Calculated properties

We ran optB88-vdW on NbV2Mo (space group P4/mmm) and found that its calculated electronic band gap is 0.0 eV.

We ran hybrid DFT (HSE06) on YRhZn(10-10) (space group P-62m) (film thickness 18.3 Å) and found that its calculated electronic band gap is 0.0 eV.

We ran HISS on tricalcium aluminate(101) (space group I4/mmm) (film thickness 10.8 Å) and found that its calculated electronic band gap is 4.9 eV.

When Ta4GaGeC2(11-20) (space group P-6m2) (film thickness 7.9 Å) is calculated with DFT (r2SCAN), the calculated electronic band gap is 0.0 eV.

We ran hybrid DFT (HSE06) on the (010) surface of YAlN2 (space group Pna21) (10.5 Å film) and found that its calculated electronic band gap is 3.0 eV.

When Sc4Ir2Rh (space group R-3m) is calculated with r2SCAN+D3(BJ)-ATM+SOC, the calculated electronic band gap is 0.0 eV.

We ran HSE06+D3 on a freestanding sheet of Sr2ZnO2I2 (space group I4/mmm) (2 monolayers) and found that its calculated electronic band gap is 3.1 eV.

When indium bismuthide (space group P4/nmm) is calculated with hybrid DFT (HSE06), the calculated electronic band gap is 0.0 eV.